Simulation summary

1. Ti2AuB2 (Cmmm): PET-OMAD-S (machine-learned potential) (remark: without LO-TO splitting) top zone-centre optical mode 815 1/cm
2. AlCs2ScTe4 (C2), +1% biaxial strain in the (001) plane: DFT (PBEsol) strain energy E_s 0.575 meV/atom, average in-plane stress (tensile positive) 0.218 GPa
3. CsAlS2 (C2/c): r2SCAN-L E_form -1.53 eV per atom
4. CoNi3Mn2 (P2/m), on the lattice of CoNi3Al2: vdW-DF electronic DOS in a window of about ±0.2 eV centered on the Fermi energy 0.775 states/eV per atom, spin polarization around the Fermi energy -19.45 %, largest atomic spin magnetic moment 3.310 Bohr magnetons
5. Al4GaN5 (Immm): DFT (PBEsol) K_0 258 GPa
6. CuAl (Pm-3m), +2.4% biaxial strain in the (001) plane: HISS lowest optical phonon frequency at Γ (imaginary shown as negative) 246.7 1/cm
7. hexagonal-diamond Ge, +3% shear strain between [0001] and [11-20]: DFT (PBEsol) strain energy E_s 2.437 meV/atom, shear stress τ 1.140 GPa
8. Al2Mg2SeTe4 (P-3m1), -1% uniaxial strain along [1-100]: vdW-DF2 strain energy E_s 0.529 meV/atom, stress along the uniaxial loading direction (positive for tension) -0.520 GPa
9. CV2Zn2 (R-3m): DFT (PBEsol) c33 235.0 GPa, c44 32.85 GPa, direction-averaged ω_p 3.017 eV, ω_p (basal plane) 3.071 eV, c-axis unscreened plasma energy 2.906 eV, (ρλ)_avg over directions 15.13 10⁻¹⁶ Ω m²
10. wurtz-kesterite Cu2S4SiZn: vdW-DF3-opt1 calculated E_g^dir 1.602 eV; vs experiment: Cu2S4SiZn (wurtz-stannite, Pmn21): smallest direct gap = 3.39 eV (single crystal, E perpendicular to c, extrapolated to 0 K, piezoreflectance)
11. wurtzite-derived MoN4Zn3: DFT (PBEsol) (remark: without LO-TO splitting) top zone-centre optical mode 836 1/cm
12. CdMnP (P4/nmm): DFT (PBEsol) lowest optical phonon frequency at Γ (imaginary shown as negative) 90.02 1/cm
13. Ga2STe (R3m): HSE06+D3(BJ) (remark: without LO-TO splitting) top zone-centre optical mode 322 1/cm
14. YCuSi (P-62m): DFT (PBEsol) calculated band gap 0.00 eV
15. Ag2GeMgSe4 (I-4): r2SCAN meta-GGA lowest optical phonon frequency at Γ (imaginary shown as negative) 20.82 1/cm, lattice thermal conductivity (κ_xx + κ_yy + κ_zz)/3 at 300 K 0.589 W m⁻¹ K⁻¹, κ_L perpendicular to c at 300 K 0.597 W m⁻¹ K⁻¹, lattice thermal conductivity parallel to c (300 K) 0.571 W m⁻¹ K⁻¹, κ_l,avg (300 K, no isotope scattering) 0.591 W m⁻¹ K⁻¹
16. CaAs2 (C2/m): r2SCAN meta-GGA electronic DOS in a window of about ±0.2 eV centered on the Fermi energy 0.243 states/eV per atom, energy relative to the P21/m phase 110.1 meV/atom
17. O3PdSr (C2/m), -1% biaxial strain in the (010) plane: r2SCAN meta-GGA strain energy E_s 1.988 meV/atom, average in-plane stress (tensile positive) -2.379 GPa
18. Bi2Li2MgZn (P-4m2), on the lattice of Li2MgZnSb2: BEEF-vdW lowest optical phonon frequency at Γ (imaginary shown as negative) -154.3 1/cm
19. Al3GaSb4 (Pmm2): r2SCAN+D4 average electronic part of the relative permittivity 11.14, long-wavelength refractive index n_∞ averaged over polarisation directions 3.338
20. AlLuO3 (R32), on the lattice of GaAlO3: DD-PBE0 calculated E_g^dir 8.133 eV
21. stannite CdCu2Se4Sn (I-42m), +4.5% uniaxial strain along [001], other dimensions held: PET-MAD-S 1.6 (machine-learned potential) (remark: without LO-TO splitting) top zone-centre optical mode 203 1/cm
22. 1T-VSe2 (P-3m1): r2SCAN+rVV10 total magnetic moment per atom 0.35 μB per atom
23. B2Cr (P6_3/mmc): AM05 calculated band gap 0.00 eV; vs experiment: B2Cr (P6/mmm): band gap = 0 eV (a metal, no gap)
24. BaRh2Sb (R-3m): optB88-vdW E_form -0.54 eV per atom
25. hexagonal MoP: DFT-LDA electronic DOS in a window of about ±0.2 eV centered on the Fermi energy 0.408 states/eV per atom, mean carrier speed at the Fermi energy 6.007 10⁵ m/s
26. Ca4Ir2PdPtZn2 (Cm): DFT (PBEsol) K_0 89 GPa
27. B4N2PAs (P3m1), at 3 GPa: HSE06 hybrid DFT volume per atom 9.0 A^3/atom
28. CuLi2 (P4/mmm), on the lattice of Ag2Cu: r2SCAN meta-GGA average nearest-neighbor distance ⟨d_NN⟩ 2.631 Å, average distance from the Li site to its 12 nearest neighbors 2.863 Å
29. Ga4AlBN6 (R3): DFT-LDA volume per atom 10.0 A^3/atom
30. GaAl3N2As2 (P3m1): r2SCAN+SOC electronic DOS in a window of about ±0.2 eV centered on the Fermi energy 0.069 states/eV per atom
31. O3S (P2_1/c), +1.5% biaxial strain in the (001) plane: SevenNet-l3i5+D3(BJ) (machine-learned potential) lowest optical phonon frequency at Γ (imaginary shown as negative) 33.72 1/cm
32. PdRh2Ru (P4/mmm): HSE06 hybrid DFT (remark: doubtful: it includes the strain energy of another functional's geometry) E_form 0.03 eV per atom